compound; space group; case; method; longitudinal elastic modulus (AMSET input) [GPa]
vanadia; P4/n; temperature: 900, carriers: electrons, doping: 19; strained cells' stresses (r2SCAN+rVV10); 90
Cu2 Se3 Ti1; C222; temperature: 600, bands: hse06, carriers: holes, doping: 19; strained cells' stresses (r2SCAN+rVV10); 52
Cu2 Hg1 S1 Si1 Te3; Cm; -; strained cells' stresses (r2SCAN+rVV10); 92
Bi1 N1 Se2 Th1; P4/nmm; temperature: 600, bands: hse06, carriers: electrons, doping: 19; strained cells' stresses (r2SCAN+rVV10); 97
ordered SnTe0.5Se0.5; P21; temperature: 600, bands: hse06, carriers: electrons, doping: 19; strained cells' stresses (r2SCAN+rVV10); 50
Ag1 As1 Na1 Sb1; Pna21; temperature: 900, bands: hse06, carriers: electrons, doping: 19; strained cells' stresses (r2SCAN); 70
Ba1 O6 Rb1 W1 Y1; P42/mmc; -; strained cells' stresses (r2SCAN); 260
La3BiO7; Cmcm; temperature: 900, bands: hse06, carriers: electrons, doping: 19; strained cells' stresses (r2SCAN); 203
Cu1 Te2 Y1; P3m1; temperature: 900, bands: hse06, carriers: holes, doping: 19; strained cells' stresses (r2SCAN); 89
Nb2Co2InBi; I-42d; temperature: 900, bands: hse06, carriers: electrons, doping: 19; strained cells' stresses (r2SCAN+rVV10); 260
Ba2 Mo1 O6 Zn1; Fm-3m; temperature: 900, bands: hse06, carriers: electrons, doping: 19; strained cells' stresses (r2SCAN+U); 225
Bi1 Se1 Te1 Tl1; R3m; temperature: 300, bands: hse06, carriers: holes, doping: 19; strained cells' stresses (r2SCAN+rVV10); 64